Within r²SCAN, a V_O + NH complex near the a-HfO2/a-In2O3 interface (0.6 Å into the amorphous In2O3 from interface 1) (remark: one site in one model; a lower state of another sort isn't counted; a lower structure may be missing; the passivant doesn't stay bonded at the defect; the defect moves or rebonds away from this site; includes a wider rearrangement of the stack; not checked against measurements) is found to have a NH binding energy Eb (vs. free radical, positive = bound, EF at a-In2O3 midgap) of 3.03 eV.